Simulation summary

Task: estimate the r2SCAN result for BaRh2GaGe in I4mm.
Answer: V_zz(Ga) 4.99 ×10²¹ V/m², gallium electric field gradient (EFG) asymmetry parameter 0.00, magnitude of e²qQ/h at the Ga site 20.6 MHz, highest Ga NQR frequency 10.3 MHz, V_zz(Ge) 4.80 ×10²¹ V/m² and germanium electric field gradient (EFG) asymmetry parameter 0.00

Task: estimate the r2SCAN result for Ca3Ag2AuIn3 in P-62m.
Answer: V_zz(In) -5.13 ×10²¹ V/m², indium electric field gradient (EFG) asymmetry parameter 0.41, magnitude of e²qQ/h at the In site 95.7 MHz and highest In NQR frequency 15.7 MHz